HSE06 gives orthorhombic Mg2CdSe2Te [No. 36] an electron effective mass of 0.18 m0.
HSE06+D3 predicts that monoclinic ferrocene (C10H10Fe) (at p = 2 GPa) (remark: doubtful) has an electron effective mass of 4.38 m0.
WC gives brookite (TiO2) an electron effective mass of 1.28 m0. When TiO2 (anatase, I41/amd) is measured, the electron mass is 1 m_e (approximate).
WC predicts that rhombohedral Rb2KAu3Bi2 [No. 166] (shear strain of +3% between the [0001] and [11-20] directions) has an electron effective mass of 0.38 m0.
HSE06 predicts that tetragonal K4Cd4As2BiSb [No. 107] has an electron effective mass of 0.08 m0.
r2SCAN+D3(BJ) predicts that C4H5ClN2O4 [P21/c] (at 4.5 GPa) has an electron effective mass of 2.45 m0.
r²SCAN predicts that triclinic HfTiFe3Sb2 [No. 1] (remark: doubtful) has an electron effective mass of 4.02 m0.
rVV10 predicts that monoclinic C5H5ClIP [No. 11] (remark: doubtful) has an electron effective mass of 1.96 m0.